cubic Cd4Be3Si3O12Se (P-43n); r2SCAN; volumetric mass density: 4.47 g/cm³; cohesive energy (E_coh): 5.28 eV/atom
monoclinic strontium calcium orthosilicate (SrCaSiO4) (P21/c), (001) face; r2SCAN+rVV10 (remark: about 1.5 eV more on a face of like energy); semi-local DFT ionization potential (IP): 4.94 eV; semilocal EA: -0.55 eV